rhombohedral Ta₂Cr₂O₁₁ in R3̄m, freestanding sheet, 2-layer-thick film; TM; electron affinity 6.38 eV
ferruccite (sodium fluoroborate), (100) facet, d_slab = 3.4 Å; r2SCAN+D4; electron affinity 0.98 eV
trigonal CaSn₂Te₃ (112̄0) in P3̄m1, d_slab = 4.5 Å; HISS; electron affinity 2.98 eV
ZrTi₃Se₈, freestanding sheet; HSE12; electron affinity 5.09 eV